RPBE run on Al3Lu (space group Pm-3m) (remark: not checked against measurements) finished: Schottky defect formation energy per formula unit (defects far apart) = 4.47 eV, antisite pair formation energy (defects far apart) = 3.29 eV, Al Frenkel pair formation energy (defects far apart) = 2.75 eV, Lu Frenkel pair formation energy (defects far apart) = 4.22 eV
RPBE run on Zr3Al (space group Pm-3m) (remark: not checked against measurements) finished: Schottky defect formation energy per formula unit (defects far apart) = 8.03 eV, antisite pair formation energy (defects far apart) = 1.58 eV, Al Frenkel pair formation energy (defects far apart) = 5.83 eV
DFT (PBEsol) run on RhSi (space group P213) (remark: not checked against measurements) finished: Schottky defect formation energy per formula unit (defects far apart) = 2.63 eV, antisite pair formation energy (defects far apart) = 5.79 eV, Rh Frenkel pair formation energy (defects far apart) = 5.58 eV, Si Frenkel pair formation energy (defects far apart) = 7.04 eV